DFT results

## In2PAs (space group Pmn21), (100) surface, 6.3 Å film
DFT-PBEsol results
ionization energy: 5.05 eV

## (110) Fr2ScInCl6 surface (space group Fm-3m), 11.6 Å thick film
HSEsol results
ionization energy: 6.30 eV